In experiments on Au (Fm-3m), the work function is 5.1 eV (approximate). When the (10-10) surface of Au (space group Fm-3m) (11.1 Å film) is calculated with HSE06, the work function is 5.0 eV.
We ran vdW-DF on rhombohedral BaNi2Ge(11-20) surface (space group #166) (4.1 Å film) (remark: doubtful) and found that its work function is 2.4 eV.